Calculated properties

PBE run on CoIr (Pm), -3% biaxial strain in the (010) plane finished: lattice parameter a = 4.434 Å, unit-cell parameter b = 2.718 Å, unit cell dimension c = 6.173 Å, density ρ = 16.82 g/cm^3, avg. NN distance rNN = 2.484 Å, shortest Co nearest-neighbour distance = 2.456 Å
r2SCAN run on Sn2Si3Ge5 (Imm2), +3% uniaxial strain along [010] finished: lattice parameter a = 4.067 Å, unit-cell parameter b = 20.96 Å, unit cell dimension c = 5.719 Å, density ρ = 4.665 g/cm^3, avg. NN distance rNN = 2.467 Å, shortest Si nearest-neighbour distance = 2.430 Å
r²SCAN+rVV10 run on Mo3TiS4Se4 (Pmm2), +1% biaxial strain in the (010) plane finished: lattice parameter a = 3.295 Å, unit-cell parameter b = 12.61 Å, unit cell dimension c = 5.742 Å, density ρ = 5.428 g/cm^3, avg. NN distance rNN = 2.476 Å, shortest Mo nearest-neighbour distance = 2.435 Å
r2SCAN run on Cd2SnMgO4 (C2/m), at 12 GPa finished: lattice parameter a = 10.69 Å, unit-cell parameter b = 3.191 Å, unit cell dimension c = 5.764 Å, density ρ = 7.448 g/cm^3, avg. NN distance rNN = 2.199 Å
PBE run on NbV2TiO8 (Cmm2) finished: lattice parameter a = 6.573 Å, unit-cell parameter b = 6.624 Å, unit cell dimension c = 5.937 Å, density ρ = 4.763 g/cm^3, avg. NN distance rNN = 1.921 Å, shortest Ti nearest-neighbour distance = 1.929 Å
PBE+D3(BJ) run on TaHfSe4 (P2/m), +2.4% biaxial strain in the (100) plane finished: lattice parameter a = 6.033 Å, unit-cell parameter b = 3.648 Å, unit cell dimension c = 6.344 Å, density ρ = 8.032 g/cm^3, avg. NN distance rNN = 2.628 Å, shortest Se nearest-neighbour distance = 2.615 Å
PBE run on Zr4CN3 (Cmmm), -1% uniaxial strain along [001] finished: lattice parameter a = 6.567 Å, unit-cell parameter b = 9.263 Å, unit cell dimension c = 3.239 Å, density ρ = 7.061 g/cm^3, avg. NN distance rNN = 2.301 Å, shortest Zr nearest-neighbour distance = 2.295 Å
PBE+D3(BJ) run on MoW3Se8 (Imm2), -0.75% biaxial strain in the (010) plane finished: lattice parameter a = 3.256 Å, unit-cell parameter b = 25.62 Å, unit cell dimension c = 5.640 Å, density ρ = 9.032 g/cm^3, avg. NN distance rNN = 2.529 Å, shortest Se nearest-neighbour distance = 2.525 Å
PBEsol run on Sn3Si4Ge7 (Cm) finished: lattice parameter a = 17.79 Å, unit-cell parameter b = 4.089 Å, unit cell dimension c = 10.03 Å, density ρ = 4.794 g/cm^3, avg. NN distance rNN = 2.447 Å, lattice parameter β (conventional cell) = 111.9 degrees
PBEsol run on Ga4PBi2Sb (I-42m), +3% uniaxial strain along [001] finished: lattice parameter a = 5.975 Å, unit cell dimension c = 12.48 Å, density ρ = 6.333 g/cm^3, avg. NN distance rNN = 2.519 Å, shortest P nearest-neighbour distance = 2.407 Å, longest P–neighbour distance in the first coordination sphere = 2.407 Å
PBEsol run on Al4Co (I4/m), -0.8% uniaxial strain along [001] finished: lattice parameter a = 6.084 Å, unit cell dimension c = 3.741 Å, density ρ = 4.002 g/cm^3, avg. NN distance rNN = 2.639 Å, shortest Al nearest-neighbour distance = 2.632 Å, longest Al–neighbour distance in the first coordination sphere = 2.807 Å
PBE run on GaInSbAs (Pmm2) finished: lattice parameter a = 4.360 Å, unit-cell parameter b = 4.392 Å, unit cell dimension c = 6.234 Å, density ρ = 5.303 g/cm^3, avg. NN distance rNN = 2.627 Å
PBE run on YLaS3 (P3m1), +3.6% uniaxial strain along [0001] finished: lattice parameter a = 4.473 Å, unit cell dimension c = 7.367 Å, density ρ = 4.214 g/cm^3, avg. NN distance rNN = 2.803 Å, shortest S nearest-neighbour distance = 2.671 Å, longest S–neighbour distance in the first coordination sphere = 3.784 Å
r2SCAN run on PbAl2SrO6 (P4/mmm) finished: lattice parameter a = 3.787 Å, unit cell dimension c = 7.477 Å, density ρ = 6.887 g/cm^3, avg. NN distance rNN = 2.033 Å
PBE run on NbTi5C3N3 (P3m1) finished: lattice parameter a = 3.050 Å, unit cell dimension c = 15.03 Å, density ρ = 5.627 g/cm^3, avg. NN distance rNN = 2.150 Å
PBE+D3(BJ) run on BiSb3Te6 (R3m) finished: lattice parameter a = 4.301 Å, unit cell dimension c = 59.90 Å, density ρ = 6.954 g/cm^3, avg. NN distance rNN = 3.049 Å